Calculated properties

## ThAuSi in P-6m2, No. 187
Eliashberg theory (on r2SCAN's linear response, with PBEsol's spin-orbit correction) results
coherence length without defects in r2SCAN, with any correction for spin-orbit coupling: 68 nm
product of λ and the phonons' mean square energy in r2SCAN, with any correction for spin-orbit coupling: 128 meV²
logarithmic mean energy of the phonons that couple: 7.5 meV

## CaLa<sub>2</sub>Te<sub>4</sub> in I-42d, No. 122
r2SCAN+rVV10 results
bulk modulus: 49 GPa

## Ba<sub>2</sub>Cu<sub>2</sub>ThS<sub>5</sub> in C2/m, No. 12
DFT (r2SCAN) results
net moment: 0.0 μB/atom

## Pd<sub>3</sub>Au<sub>2</sub>H in Imm2, No. 44
DFT (r2SCAN) results
energy of formation: -0.1 eV/atom

## Sr2In2S5 in P-3m1
r2SCAN+rVV10 results
volume: 27 Å³/atom

## HfTaSe in P4/nmm, No. 129
Eliashberg theory (on r2SCAN's linear response, with PBEsol's spin-orbit correction) results
Sommerfeld coefficient γ in r2SCAN, with any correction for spin-orbit coupling: 9.85 mJ/(mol K²)
superconducting temperature by anisotropic Eliashberg theory in r2SCAN, with any correction for spin-orbit coupling: 5.7 K
electron-phonon coupling λ: 0.76
superconducting temperature by isotropic Eliashberg theory: 5.0 K
London penetration depth without defects in r2SCAN, with any correction for spin-orbit coupling: 80 nm
coherence length without defects in r2SCAN, with any correction for spin-orbit coupling: 49 nm

## Ta12MoO33 in C2
the Bethe-Salpeter equation (on r2SCAN's bands) results
binding energy of the lowest singlet exciton by the Bethe-Salpeter equation: 0.755 eV
separation of the lowest singlet from the first that isn't dark: 426 meV

## Sc<sub>3</sub>Bi<sub>2</sub>Se in Immm, No. 71
the RPA on the rivals' mixture (on r2SCAN's orbitals) results
energy above the rivals' mixture by the RPA: 54 meV per atom

## MnIr<sub>2</sub> (11-2) surface in Cm, No. 8
DFT (r2SCAN) results
surface energy: 2.5 J/m2

## SnGeSe2 in Pm
r2SCAN+rVV10 results
density: 5.66 g/cm³
energy above competing phases: 64 meV/atom
cohesive energy: 3.53 eV/atom

## Li<sub>3</sub>PS<sub>4</sub> in I-42m, No. 121
DFT (r2SCAN) results
density: 1.91 g/cm³
energy above competing phases: 10 meV/atom
cohesive energy: 3.55 eV/atom

## Pr<sub>3</sub>GeN in Pm-3m, No. 221
r2SCAN, from the optical spectrum results
plasma energy of the free electrons: 4.46 eV